Relaxed structures from a DFT study of Ti(CH3CH(CH3)O)2 adsorbed on Si/Ti-terminated C54-TiSi2(131) (axes a < b < c)

They can include metastable forms and reference structures, such as a clean host or a free molecule. Learned potentials proposed many of the starting structures, and made any amorphous part.

A slab (C6H14O2Si48Ti25), relaxed in rev-vdW-DF2 with the first 36 atoms held:
95
Lattice="11.2998 0 0 -0.3276 9.7828 0 0 0 25" pbc="T T F"
Ti 2.534 0.134 6.02
Si -0.004 1.211 6
Si 8.731 2.317 6.04
Ti 6.192 3.394 6.02
Si 3.653 4.472 6
Si 1.088 5.578 6.04
Ti 9.849 6.655 6.02
Si 7.311 7.733 6
Si 4.746 8.839 6.04
Si 6.667 0.95 6.575
Si 4.103 2.057 6.615
Ti 1.564 3.134 6.596
Si 10.325 4.211 6.575
Si 7.76 5.317 6.615
Ti 5.221 6.395 6.596
Si 2.682 7.472 6.575
Si 0.117 8.578 6.615
Ti 8.879 9.656 6.596
Si 4.083 0.167 8.302
Si 1.518 1.274 8.342
Ti 10.279 2.351 8.322
Si 7.74 3.428 8.302
Si 5.175 4.535 8.342
Ti 2.636 5.612 8.322
Si 0.098 6.689 8.302
Si 8.832 7.796 8.342
Ti 6.294 8.873 8.322
Si 8.189 1.013 8.918
Ti 5.651 2.09 8.898
Si 3.112 3.168 8.878
Si 0.547 4.274 8.918
Ti 9.308 5.351 8.898
Si 6.769 6.428 8.878
Si 4.204 7.535 8.918
Ti 1.666 8.612 8.898
Si 10.427 9.69 8.878
Si 5.623 0.225 10.63
Si 0.504 2.398 10.615
Si 4.174 5.646 10.626
Si 7.836 8.896 10.61
Ti 3.048 1.329 10.671
Si 9.25 3.518 10.684
Ti 6.709 4.586 10.663
Si 1.606 6.794 10.698
Ti 10.358 7.852 10.688
Ti 9.725 1.039 11.193
Si 7.224 2.135 11.181
Ti 2.085 4.314 11.229
Si 10.882 5.407 11.172
Ti 5.747 7.552 11.224
Si 3.246 8.676 11.205
Si 0.947 0.005 11.271
Si 4.629 3.25 11.283
Si 8.258 6.516 11.278
Si 4.713 1.253 12.84
Ti 7.137 0.242 12.858
Ti 10.77 3.542 12.895
Si 8.32 4.524 12.891
Ti 3.147 6.812 12.897
Si 1.975 2.48 12.95
Si 5.625 5.701 12.993
Si 0.694 7.85 12.964
Si 9.284 8.995 12.979
Ti 9.852 6.524 13.433
Si 11.201 1.065 13.467
Si 8.738 2.07 13.496
Si 1.028 5.43 13.489
Si 7.29 7.547 13.496
Ti 2.557 0.091 13.558
Ti 6.191 3.215 13.586
Si 3.52 4.364 13.574
Si 4.808 8.59 13.559
Ti 3.883 2.25 15.002
O 2.804 0.658 15.483
O 5.627 2.974 15.517
H 6.957 5.274 16.094
H 2.951 8.595 16.271
H 8.184 3.035 16.434
H 5.239 5.406 16.542
H 0.501 9.015 16.499
C 2.584 9.573 16.637
C 6.091 3.426 16.819
C 6.197 4.942 16.82
H 4.923 0.462 17.107
H 7.3 1.639 17.093
C 7.402 2.732 17.148
C 1.203 9.408 17.249
C 3.937 0.379 17.594
H 1.148 0.595 17.604
H 5.322 3.116 17.554
H 6.487 5.3 17.82
H 3.61 1.375 17.944
H 1.242 8.708 18.096
H 7.728 3.006 18.163
H 3.734 9.524 18.482

A slab (C6H14O2Si48Ti25), relaxed in rev-vdW-DF2 with the first 36 atoms held:
95
Lattice="11.2998 0 0 -0.3276 9.7828 0 0 0 25" pbc="T T F"
Ti 2.534 0.134 6.02
Si -0.004 1.211 6
Si 8.731 2.317 6.04
Ti 6.192 3.394 6.02
Si 3.653 4.472 6
Si 1.088 5.578 6.04
Ti 9.849 6.655 6.02
Si 7.311 7.733 6
Si 4.746 8.839 6.04
Si 6.667 0.95 6.575
Si 4.103 2.057 6.615
Ti 1.564 3.134 6.596
Si 10.325 4.211 6.575
Si 7.76 5.317 6.615
Ti 5.221 6.395 6.596
Si 2.682 7.472 6.575
Si 0.117 8.578 6.615
Ti 8.879 9.656 6.596
Si 4.083 0.167 8.302
Si 1.518 1.274 8.342
Ti 10.279 2.351 8.322
Si 7.74 3.428 8.302
Si 5.175 4.535 8.342
Ti 2.636 5.612 8.322
Si 0.098 6.689 8.302
Si 8.832 7.796 8.342
Ti 6.294 8.873 8.322
Si 8.189 1.013 8.918
Ti 5.651 2.09 8.898
Si 3.112 3.168 8.878
Si 0.547 4.274 8.918
Ti 9.308 5.351 8.898
Si 6.769 6.428 8.878
Si 4.204 7.535 8.918
Ti 1.666 8.612 8.898
Si 10.427 9.69 8.878
Si 0.517 2.388 10.627
Si 4.181 5.635 10.61
Si 1.638 6.747 10.63
Si 7.819 8.919 10.611
Si 5.589 0.26 10.688
Ti 3.051 1.327 10.664
Si 9.251 3.533 10.693
Ti 6.705 4.59 10.685
Ti 10.364 7.851 10.672
Ti 9.729 1.056 11.224
Si 7.226 2.146 11.172
Ti 2.091 4.293 11.219
Si 10.89 5.415 11.212
Ti 5.74 7.561 11.202
Si 3.235 8.657 11.184
Si 4.605 3.256 11.277
Si 8.269 6.524 11.279
Si 0.639 9.772 11.282
Si 0.71 7.759 12.835
Ti 7.112 0.281 12.892
Si 4.657 1.266 12.894
Ti 10.79 3.546 12.9
Ti 3.151 6.76 12.856
Si 1.968 2.459 13.008
Si 8.337 4.575 12.953
Si 5.623 5.723 12.97
Si 9.292 9.02 12.956
Ti 6.197 3.26 13.438
Si 7.233 7.587 13.446
Si 8.679 2.153 13.493
Si 3.631 4.286 13.502
Si 4.748 8.595 13.499
Si 11.214 1.11 13.584
Si 1.155 5.319 13.566
Ti 9.853 6.603 13.583
Ti 2.182 9.732 13.582
Ti -0.122 8.771 14.994
O 10.097 7.183 15.513
O 1.701 9.336 15.504
H 8.103 7.177 16.067
H 3.36 8.263 16.076
H 8.968 9.503 16.196
H 4.086 0.895 16.484
C 9.087 7.35 16.541
C 2.575 8.87 16.565
H 1.329 7.142 16.993
C 9.145 8.794 17.029
C 3.537 0.299 17.227
H 9.31 5.308 17.202
C 1.791 7.99 17.525
H 10.114 9.016 17.513
C 9.321 6.32 17.631
H 2.767 0.937 17.686
H 8.362 8.995 17.776
H 1.008 8.571 18.041
H 3.916 9.762 18.008
H 10.294 6.48 18.121
H 2.459 7.574 18.292
H 8.53 6.386 18.392

A slab (C6H14O2Si48Ti25), relaxed in rev-vdW-DF2 with the first 36 atoms held:
95
Lattice="11.2998 0 0 -0.3276 9.7828 0 0 0 25" pbc="T T F"
Ti 2.534 0.134 6.02
Si -0.004 1.211 6
Si 8.731 2.317 6.04
Ti 6.192 3.394 6.02
Si 3.653 4.472 6
Si 1.088 5.578 6.04
Ti 9.849 6.655 6.02
Si 7.311 7.733 6
Si 4.746 8.839 6.04
Si 6.667 0.95 6.575
Si 4.103 2.057 6.615
Ti 1.564 3.134 6.596
Si 10.325 4.211 6.575
Si 7.76 5.317 6.615
Ti 5.221 6.395 6.596
Si 2.682 7.472 6.575
Si 0.117 8.578 6.615
Ti 8.879 9.656 6.596
Si 4.083 0.167 8.302
Si 1.518 1.274 8.342
Ti 10.279 2.351 8.322
Si 7.74 3.428 8.302
Si 5.175 4.535 8.342
Ti 2.636 5.612 8.322
Si 0.098 6.689 8.302
Si 8.832 7.796 8.342
Ti 6.294 8.873 8.322
Si 8.189 1.013 8.918
Ti 5.651 2.09 8.898
Si 3.112 3.168 8.878
Si 0.547 4.274 8.918
Ti 9.308 5.351 8.898
Si 6.769 6.428 8.878
Si 4.204 7.535 8.918
Ti 1.666 8.612 8.898
Si 10.427 9.69 8.878
Si 0.522 2.375 10.61
Si 9.28 3.488 10.634
Si 4.16 5.656 10.61
Si 7.832 8.909 10.626
Si 5.593 0.273 10.695
Ti 3.046 1.329 10.687
Ti 6.707 4.59 10.669
Si 1.604 6.778 10.684
Ti 10.365 7.849 10.664
Ti 9.734 1.031 11.218
Si 7.234 2.158 11.212
Ti 2.083 4.298 11.202
Si 10.878 5.394 11.187
Ti 5.743 7.575 11.217
Si 3.24 8.666 11.172
Si 4.611 3.265 11.283
Si 8.286 6.508 11.287
Si 0.618 9.779 11.278
Si 8.366 4.498 12.847
Ti 7.13 0.291 12.898
Ti 10.793 3.496 12.862
Si 5.615 5.753 12.941
Ti 3.123 6.8 12.895
Si 0.673 7.784 12.88
Si 4.679 1.314 12.954
Si 1.963 2.463 12.971
Si 9.278 8.978 13.006
Ti 2.537 -0.001 13.437
Si -0.027 1.02 13.501
Si 3.57 4.321 13.46
Si 1.085 5.33 13.499
Si 7.186 7.631 13.547
Si 4.691 8.676 13.495
Si 8.8 2.051 13.568
Ti 6.197 3.35 13.582
Ti 9.829 6.478 13.604
Ti 7.518 5.521 14.969
O 6.44 3.936 15.505
O 9.27 6.237 15.531
H 4.488 4.111 16.165
H 0.43 7.206 16.2
H 9.727 8.811 16.251
H 5.644 6.282 16.516
C 5.508 4.1 16.597
H 0.226 5.524 16.755
C 9.715 6.722 16.823
C -0.078 6.564 16.938
H 8.165 8.252 16.894
H 5.479 1.984 17.011
C 9.256 8.162 17.007
C 5.787 5.454 17.242
C 5.654 2.927 17.549
H 9.23 6.078 17.584
H 6.813 5.488 17.657
H 0.255 6.861 17.944
H 6.669 2.899 17.976
H 9.538 8.526 18.006
H 5.096 5.656 18.074
H 4.925 3.004 18.369

A slab (C6H14O2Si48Ti25), relaxed in rev-vdW-DF2 with the first 36 atoms held:
95
Lattice="11.2998 0 0 -0.3276 9.7828 0 0 0 25" pbc="T T F"
Ti 2.534 0.134 6.02
Si -0.004 1.211 6
Si 8.731 2.317 6.04
Ti 6.192 3.394 6.02
Si 3.653 4.472 6
Si 1.088 5.578 6.04
Ti 9.849 6.655 6.02
Si 7.311 7.733 6
Si 4.746 8.839 6.04
Si 6.667 0.95 6.575
Si 4.103 2.057 6.615
Ti 1.564 3.134 6.596
Si 10.325 4.211 6.575
Si 7.76 5.317 6.615
Ti 5.221 6.395 6.596
Si 2.682 7.472 6.575
Si 0.117 8.578 6.615
Ti 8.879 9.656 6.596
Si 4.083 0.167 8.302
Si 1.518 1.274 8.342
Ti 10.279 2.351 8.322
Si 7.74 3.428 8.302
Si 5.175 4.535 8.342
Ti 2.636 5.612 8.322
Si 0.098 6.689 8.302
Si 8.832 7.796 8.342
Ti 6.294 8.873 8.322
Si 8.189 1.013 8.918
Ti 5.651 2.09 8.898
Si 3.112 3.168 8.878
Si 0.547 4.274 8.918
Ti 9.308 5.351 8.898
Si 6.769 6.428 8.878
Si 4.204 7.535 8.918
Ti 1.666 8.612 8.898
Si 10.427 9.69 8.878
Si 0.516 2.388 10.627
Si 4.18 5.635 10.611
Si 1.637 6.747 10.63
Si 7.818 8.919 10.611
Si 5.589 0.259 10.687
Ti 3.05 1.326 10.664
Si 9.249 3.533 10.693
Ti 6.704 4.59 10.686
Ti 10.364 7.851 10.671
Ti 9.728 1.055 11.222
Si 7.225 2.145 11.173
Ti 2.091 4.292 11.217
Si 10.889 5.415 11.209
Ti 5.739 7.561 11.204
Si 3.235 8.656 11.184
Si 4.603 3.257 11.278
Si 8.268 6.524 11.279
Si 0.639 9.771 11.28
Si 0.711 7.761 12.833
Ti 7.109 0.279 12.893
Si 4.657 1.264 12.89
Ti 10.787 3.548 12.899
Ti 3.149 6.76 12.859
Si 1.964 2.461 13.008
Si 8.335 4.575 12.954
Si 5.621 5.723 12.973
Si 9.287 9.018 12.953
Ti 6.195 3.26 13.439
Si 7.234 7.583 13.45
Si 8.677 2.152 13.494
Si 3.629 4.285 13.503
Si 4.746 8.593 13.505
Si 11.203 1.11 13.574
Si 1.155 5.315 13.56
Ti 9.855 6.603 13.578
Ti 2.18 9.735 13.585
Ti -0.123 8.775 14.987
O 10.105 7.183 15.507
O 1.683 9.39 15.503
H 8.12 7.27 16.088
H 3.562 8.937 16.202
H 9.12 9.535 16.304
H 2.096 6.95 16.512
C 9.12 7.363 16.553
C 2.548 9.07 16.623
H 3.169 1.388 17.051
H 9.219 5.284 17.122
C 9.273 8.778 17.102
C 2.104 7.762 17.257
C 2.87 0.47 17.578
C 9.307 6.273 17.594
H 10.266 8.922 17.571
H 1.096 7.856 17.696
H 8.52 8.994 17.874
H 1.864 0.625 17.999
H 10.3 6.346 18.063
H 2.793 7.476 18.066
H 3.572 0.295 18.407
H 8.539 6.357 18.377

A slab (C6H14O2Si48Ti25), relaxed in rev-vdW-DF2 with the first 36 atoms held:
95
Lattice="11.2998 0 0 -0.3276 9.7828 0 0 0 25" pbc="T T F"
Ti 2.534 0.134 6.02
Si -0.004 1.211 6
Si 8.731 2.317 6.04
Ti 6.192 3.394 6.02
Si 3.653 4.472 6
Si 1.088 5.578 6.04
Ti 9.849 6.655 6.02
Si 7.311 7.733 6
Si 4.746 8.839 6.04
Si 6.667 0.95 6.575
Si 4.103 2.057 6.615
Ti 1.564 3.134 6.596
Si 10.325 4.211 6.575
Si 7.76 5.317 6.615
Ti 5.221 6.395 6.596
Si 2.682 7.472 6.575
Si 0.117 8.578 6.615
Ti 8.879 9.656 6.596
Si 4.083 0.167 8.302
Si 1.518 1.274 8.342
Ti 10.279 2.351 8.322
Si 7.74 3.428 8.302
Si 5.175 4.535 8.342
Ti 2.636 5.612 8.322
Si 0.098 6.689 8.302
Si 8.832 7.796 8.342
Ti 6.294 8.873 8.322
Si 8.189 1.013 8.918
Ti 5.651 2.09 8.898
Si 3.112 3.168 8.878
Si 0.547 4.274 8.918
Ti 9.308 5.351 8.898
Si 6.769 6.428 8.878
Si 4.204 7.535 8.918
Ti 1.666 8.612 8.898
Si 10.427 9.69 8.878
Si 5.622 0.226 10.632
Si 0.502 2.398 10.614
Si 4.175 5.645 10.625
Si 7.837 8.896 10.61
Ti 3.049 1.329 10.671
Si 9.248 3.518 10.686
Ti 6.708 4.586 10.664
Si 1.605 6.793 10.695
Ti 10.36 7.851 10.686
Ti 9.725 1.039 11.198
Si 7.224 2.134 11.182
Ti 2.084 4.313 11.227
Si 10.882 5.405 11.172
Ti 5.748 7.552 11.22
Si 3.245 8.679 11.209
Si 0.947 0.008 11.276
Si 4.63 3.248 11.283
Si 8.259 6.516 11.278
Si 4.707 1.245 12.845
Ti 7.136 0.24 12.857
Si 1.971 2.479 12.945
Ti 10.771 3.541 12.896
Si 8.32 4.526 12.895
Ti 3.147 6.811 12.892
Si 0.694 7.848 12.939
Si 5.626 5.708 12.997
Si 9.284 8.991 12.979
Ti 9.854 6.524 13.433
Si 11.2 1.062 13.475
Si 8.731 2.073 13.498
Si 1.03 5.426 13.49
Si 7.289 7.547 13.499
Ti 2.549 0.092 13.592
Ti 6.187 3.214 13.581
Si 3.522 4.369 13.564
Si 4.812 8.578 13.554
Ti 3.879 2.265 14.992
O 2.809 0.682 15.513
O 5.626 2.971 15.513
H 7.058 5.184 16.139
H 2.025 7.833 16.114
H 0.543 8.813 16.294
H 8.151 2.878 16.491
H 5.341 5.41 16.552
C 1.525 8.592 16.737
H 4.303 8.881 16.697
C 2.699 0.068 16.822
C 6.077 3.384 16.829
C 6.266 4.893 16.847
H 7.175 1.53 17.117
C 7.338 2.615 17.185
H 4.691 0.72 17.444
C 3.769 9.576 17.365
H 2.182 0.805 17.467
H 5.27 3.112 17.542
H 1.372 8.172 17.743
H 6.555 5.227 17.855
H 7.655 2.864 18.209
H 3.713 9.132 18.37
